Simulation summary

Crystal	System	Method	Remark	Reaction threshold energy from thermochemistry at 0 K [eV]
the gas-phase ion-pair formation e⁻ + InH2(SMe) → InH2⁺ + SMe⁻ + e⁻	-	r2SCAN-D4//ωB97X-D3(BJ)	not checked against measurements	8.09
the gas-phase dissociative ionization e⁻ + TaOBr → TaBr + O⁺ + 2 e⁻	-	ωB97M-V//ωB97X-D3(BJ)	not checked against measurements; a ground state's spin is unsure	21.51
gas-phase ion-pair formation e⁻ + Rh(EtCp)(cod) → Rh(EtCp)⁻ + cod⁺ + e⁻	cod: 1,5-cyclooctadiene	B2GP-PLYP-D3(BJ)//ωB97X-D3(BJ)	not checked against measurements; the double hybrid and the other functionals disagree	12.19
electron-impact ion-pair formation from gas-phase GaCl₂(NSi₂H₆) yielding GaCl₂⁻ and rearranged NSi₂H₆⁺	-	PBE0-D3(BJ)//ωB97X-D3(BJ)	not checked against measurements	6.64
gas-phase ion-pair formation e⁻ + MoO2Cl2(OMe2) → MoOCl2(OMe2)⁺ + O⁻ + e⁻	-	r2SCAN-D4//ωB97X-D3(BJ)	not checked against measurements	11.73
CoCl⁻ formation through loss of neutral OH in DEA to gaseous CoCl(OH)	-	PBE0-D3(BJ)//ωB97X-D3(BJ)	not checked against measurements	2.60
gas-phase dissociative ionization e⁻ + GaMe2(dmae) → GaMe(dmae) + CH3⁺ + 2 e⁻	dmae: 2-dimethylaminoethoxo	B2GP-PLYP-D3(BJ)//ωB97X-D3(BJ)	not checked against measurements	13.04
gas-phase dissociative ionization e⁻ + Ta(tBu)Cl4 → Ta(tBu)Cl3⁺ (rearranged) + Cl + 2 e⁻	-	ωB97M-V//ωB97X-D3(BJ)	not checked against measurements	10.17